{"formula": "Si vacancy with added 4 H near the interface of SiO2 on Si(001) (model 3)", "case": "at a depth of 3.4 Å in the Si from interface 1", "xc": "HISS", "remark": "one site in one model; a nearby site is lower; a lower state of another sort isn't counted; includes a wider rearrangement of the stack; not checked against measurements", "binding energy (positive if bound) relative to 4 free H atoms (charge 0 before and after) [eV]": 12.43, "binding energy (positive if bound) relative to 4 free H atoms (Fermi level at the VBM of Si) [eV]": 12.43, "binding energy (positive if bound) relative to 4 free H atoms (Fermi level at mid-gap of Si) [eV]": 12.43}